underdense amorphous InGaZnO$_{4}$ of density 5.24 g/cm³, O atom (bonded to 1 In, 1 Ga and 1 Zn; 4.00 Å from the defect) at interstitial H (charge -1; as a hydroxyl; nearest metals Zn at 2.4 Å, Zn at 2.4 Å, Ga at 2.7 Å, In at 3.0 Å and Zn at 3.4 Å) / DFT-r2SCAN (remark: not checked against measurements; a learned potential made the glass; metals trap two of the electrons, and in HSE06 such forms are almost never as stable as charge +1; includes a lasting rearrangement of the glass; without the cell's charged background, about 0.2 eV higher per unit of positive charge; with the core hole its sign may differ) / O 1s BE shift (initial state only) vs. mean O BE of the defect-free film 0.25 eV / initial-state ΔBE(O 1s) vs. the same atom without the defect 0.02 eV